Simulation summary

With HSE06, we obtain for Ru vacancy in FeSi-type RuSi (space group P213) an acceptor ionization energy (0/-1) of 0.01 eV, an Ec − ε(0/-1) of 0.75 eV, an ε(-1/-2) − Ev of 0.04 eV and an Ec − ε(-1/-2) of 0.72 eV. With r2SCAN+rVV10 with HSE06 band edges, we obtain for an oxygen substitutional on antimony (OSb) in Al₄AsSb₃ (space group P4̄3m, cubic) (remark: further charges may be stable) an ε(+1/-1) − Ev of 0.64 eV and an Ec − ε(+1/-1) of 0.77 eV. Calculations on I on Te's site in InGeTe3 (space group R-3) with DD-RSH-CAM yield an ε(+1/0) − Ev of 1.23 eV and a donor ionization energy (+1/0) of 0.00 eV. With HSE06, we obtain for a sulfur interstitial (Sᵢ) in sulvanite copper niobium sulfide an ε(+1/0) − Ev of 0.37 eV, a donor ionization energy (+1/0) of 2.26 eV, an acceptor ionization energy (0/-1) of 2.53 eV and an Ec − ε(0/-1) of 0.09 eV. Calculations on a titanium substitutional on hafnium neighboring an oxygen interstitial (Ti_Hf–Oᵢ) in ferroelectric orthorhombic hafnium oxide with PBE0 (remark: Ti_Hf–O_i(-6) may not be converged) yield an ε(-4/-6) − Ev of 6.27 eV. Calculations on the (10-14) surface of GaRuF6 (space group R-3) (ending in F over F and GaRuF2) with r2SCAN yield a change in distance of the outermost F atoms from the slab midplane on relaxation of 0.26 angstrom. With r2SCAN+rVV10, we obtain for a neutral zirconium vacancy defect (VZr) in Se₄TiZr (space group P2/m, monoclinic) (Zr-rich limit) a ΔEf without atomic relaxation of 7.83 eV and a change in net magnetisation of 0.0 Bohr magnetons. With HSE06, we obtain for a lithium substitutional on calcium (LiCa) in heidornite (B₅Ca₃ClH₂Na₂O₁₈S₂) (4e (0, 0.39, 0.25)) (remark: further charges may be stable) an acceptor ionization energy (0/-1) of 0.83 eV and an Ec − ε(0/-1) of 6.68 eV. Calculations on PVZr(210) (space group Pnma, orthorhombic) (terminated by P over Zr) with r2SCAN yield a change in distance of the outermost P atoms from the slab midplane on relaxation of -0.01 angstrom. With r2SCAN+U, we obtain for the (101̄4) face of chromium(III) sulfate (Cr₂(SO₄)₃) (space group R3̄, rhombohedral) (terminated by O over CrO₂, from the bulk band edges) an IP of 7.52 eV. Calculations on Cd2TeSe (space group I-42d) with r2SCAN+rVV10 with HSE06 band edges yield a p-type pinning energy E_pin(p) − E_VBM of -0.16 eV and a depth of the n-type pinning level below EC of -0.62 eV. With HSE06, we obtain for a random solid solution of Zr₀.₈₇₅Ce₀.₁₂₅O₂ (space group P2₁/c, monoclinic) a calculated Eg (with SOC) of 3.74 eV. With r2SCAN+rVV10 with HSE06 band edges, we obtain for an arsenic substitutional on selenium (AsSe) in DyNaSe₂ (space group R3̄m, rhombohedral) (Δμ at the growth limit of lowest defect ΔHf) (remark: further charges may be stable) a defect formation energy E^f for a mid-gap Fermi level of 0.86 eV. Calculations on CGaHf₂(101̄1) (space group R3̄m, rhombohedral) (terminated by half a layer of Ga over Hf) with r2SCAN yield a change in distance of the outermost Ga atoms from the slab midplane on relaxation of -0.53 angstrom. With r2SCAN with HSE06 band edges, we obtain for an oxygen interstitial (Oᵢ) in BiCuO₈W₂ (space group P1̄, triclinic) (remark: further charges may be stable) a PL band width W(300 K) for electron capture by the -1 state of 0.41 eV. With r2SCAN+U, we obtain for a random solid solution of Co₀.₇₅Mg₀.₂₅CrO₄ (space group Cmcm, orthorhombic) a mean nearest-neighbour Co–O distance of 2.07 angstrom and a mean nearest-neighbour Mg–O distance of 2.09 angstrom. Calculations on CoGeTe3 (space group R-3) with r2SCAN+rVV10 yield a formation energy from the elements of -0.10 eV/atom. With r2SCAN, we obtain for a random solid solution of InGaO₃ (space group R3̄c, rhombohedral) a formation energy from the elements of -1.90 eV/atom. Calculations on a neutral selenium vacancy defect (Va_Se) in Se₄V₃ (space group C2/m, monoclinic) (4i site at (0.11, 0, 0.45), Se-rich conditions) with r2SCAN yield a formation energy E_f of 3.39 eV. With r2SCAN, we obtain for GdLuO₃(100) (space group Pnma, orthorhombic) (terminated by 2 O over GdO, from the bulk band edges) a conduction band minimum below the vacuum level of 1.33 eV. Calculations on Cl₂PtS₂ (space group C2/m, monoclinic) with r2SCAN+rVV10 yield a convex hull distance ΔE_hull of 0.0 meV atom⁻¹, an E_coh of 3.50 eV/atom, a crystallographic density Dx of 5.29 g/cm³ and an energy of formation including the spin-orbit interaction of -0.525 eV/atom. With r2SCAN with HSE06 band edges, we obtain for antisite titanium on the lutetium sublattice (TiLu) in Lu₂O₁₁Ti₄ (space group C2/c, monoclinic) (remark: further charges may be stable) a photoluminescence linewidth at 300 K for recombination of a valence-band hole with the defect in charge state 0 of 0.63 eV. With r2SCAN, we obtain for the Ag–Ge antisite pair in AgBa₂Ge₄Mg₃ (space group P4̄m2, tetragonal) (charge: 0) a site-exchange energy for two neighboring atoms of -0.38 eV. With DD-RSH-CAM, we obtain for a tin substitutional on bismuth (SnBi) in perovskite bismuth indate (space group Pna2₁, orthorhombic) an ε(+1/-1) − Ev of 2.68 eV and an Ec − ε(+1/-1) of 2.12 eV.